First-principles data

V_O–S complex near the a-SiO2/a-InGaZnO4 interface, depth in a-InGaZnO4 = 6.4 Å, relative to interface 1
functional: r²SCAN
remark: one site in one model; a metastable level in HSE06; the glass itself may hold the carrier; the same calculation in HSE06 missed its lab check
defect level (+1/0) above E_V of a-InGaZnO4: 0.12 eV